DFT results

Compound	Case	Method	Remark	Result
CaSi on Si(110), with segregated Y	-	r2SCAN with HSE06 band edges	this method failed its lab check	Schottky barrier height for electrons 0.57 eV; Schottky barrier height for holes 0.54 eV
Sm/3C-SiC(001) contact	-	r2SCAN with HSE06 band edges	this method failed its lab check; 4f levels left out	Schottky barrier height for electrons 0.45 eV; Schottky barrier height for holes 1.77 eV
PdSe2 monolayer/PtTe interface	-	r2SCAN+rVV10 with HSE06 band edges	this method failed a lab check: a barrier's change between two contacts, against spectra	Schottky barrier height for electrons 1.135 eV; Schottky barrier height for holes 1.11 eV
BaSi/Si(001) contact, with Pd segregated at the interface	-	r2SCAN with HSE06 band edges	this method failed its lab check	Schottky barrier height for electrons 0.50 eV; Schottky barrier height for holes 0.62 eV
ErS/6H-SiC(000-1) contact	-	r2SCAN with HSE06 band edges	this method failed its lab check; 4f levels left out	Schottky barrier height for electrons 2.72 eV; Schottky barrier height for holes 0.19 eV
P213 CoSi(100) on Ia-3 In2O3(100)	-	r2SCAN+rVV10 with HSE06 band edges	this method failed a lab check: a barrier's change between two metals on one substrate	Schottky barrier height for electrons -0.49 eV; Schottky barrier height for holes 3.09 eV
TiS3 monolayer/Pb(111) interface	-	r2SCAN+rVV10 with HSE06 band edges	this method failed a lab check: a barrier's change between two contacts, against spectra	Schottky barrier height for electrons 0.195 eV; Schottky barrier height for holes 0.92 eV
S in place of Ge at the interface of NiGe(001) on Ge(001)	1.03×10¹⁴ per cm²	DFT-r2SCAN	the Fermi level reaches a band edge; an idealized interface; this method failed its lab check	barrier height for electrons (ΦB,n) 0.39 eV; hole barrier height -0.04 eV
ThO2(111)–TiN(001) interface	-	r2SCAN+rVV10 with HSE06 band edges	-	Schottky barrier height for electrons 1.64 eV
β-Ta2N(11-2-1)/SnSe(111) [Cmcm] contact	-	r2SCAN+rVV10 with HSE06 band edges	this method failed a lab check: a barrier's change between two metals on one substrate	Schottky barrier height for electrons -0.04 eV; Schottky barrier height for holes 0.53 eV
P63/mmc Hf(0001) on P4/nmm ThOTe(001)	-	r2SCAN+rVV10 with HSE06 band edges	this method failed a lab check: a barrier's change between two metals on one substrate	Schottky barrier height for electrons -0.26 eV; Schottky barrier height for holes 0.81 eV
cubic TmMg(110)/vacancy-ordered double perovskite Cs2ZrCl6(110) contact	-	r2SCAN+rVV10 with HSE06 band edges	this method failed a lab check: a barrier's change between two metals on one substrate; 4f levels left out	Schottky barrier height for electrons 0.32 eV; Schottky barrier height for holes 4.60 eV
Pm-3m RuAl(110) on P-3m1 Nd2O3(0001)	-	r2SCAN+rVV10 with HSE06 band edges	this method failed a lab check: a barrier's change between two metals on one substrate; 4f levels left out	Schottky barrier height for electrons 1.58 eV; Schottky barrier height for holes 3.69 eV
monoclinic Ni3Sn4(001)/cubic CdTe(110) contact	-	r2SCAN+rVV10 with HSE06 band edges	this method failed a lab check: a barrier's change between two metals on one substrate	Schottky barrier height for electrons 0.39 eV; Schottky barrier height for holes 0.90 eV
Sc3FeC4/4H-SiC(000-1) contact	-	r2SCAN with HSE06 band edges	this method failed its lab check	Schottky barrier height for electrons 1.48 eV; Schottky barrier height for holes 1.66 eV
CaF2(110)–Ba(110) interface	-	r2SCAN+rVV10 with HSE06 band edges	-	Schottky barrier height for electrons 1.76 eV
AlF3(11−20)–Li(110) interface	-	r2SCAN+rVV10 with HSE06 band edges	-	Schottky barrier height for electrons 2.31 eV
tetragonal Pd4Se(100)/trigonal Mg4Ta2O9(0001) contact	-	r2SCAN+rVV10 with HSE06 band edges	this method failed a lab check: a barrier's change between two metals on one substrate	Schottky barrier height for electrons 3.09 eV; Schottky barrier height for holes 2.80 eV
Zr3Si2/Si(111) contact, with B segregated at the interface	-	r2SCAN with HSE06 band edges	this method failed its lab check	Schottky barrier height for electrons 0.43 eV; Schottky barrier height for holes 0.69 eV
Be/BP(110) contact	-	r2SCAN with HSE06 band edges	this method failed a lab check: a barrier's change between two contacts on one III–V crystal; this method failed a lab check: a barrier's change between two nitrides or other such compounds on Si or Ge	Schottky barrier height for electrons 1.42 eV; Schottky barrier height for holes 0.53 eV
monolayer arsenene on Ir(111)	-	r2SCAN+rVV10 with HSE06 band edges	this method failed a lab check: a barrier's change between two contacts, against spectra	Schottky barrier height for electrons 0.917 eV; Schottky barrier height for holes 1.188 eV
face-centered cubic Au(110)/cubic SiGe(110) contact	-	r2SCAN+rVV10 with HSE06 band edges	this method failed a lab check: a barrier's change between two metals on one substrate	Schottky barrier height for electrons 0.76 eV; Schottky barrier height for holes 0.25 eV
trigonal HfTe2(0001)/SnSe(100) [Pnma] contact	-	r2SCAN+rVV10 with HSE06 band edges	this method failed a lab check: a barrier's change between two metals on one substrate	Schottky barrier height for electrons 0.90 eV; Schottky barrier height for holes 0.08 eV
tetragonal NbAs(001)/cubic PtP2(100) contact	-	r2SCAN+rVV10 with HSE06 band edges	this method failed a lab check: a barrier's change between two metals on one substrate	Schottky barrier height for electrons 1.09 eV; Schottky barrier height for holes 0.67 eV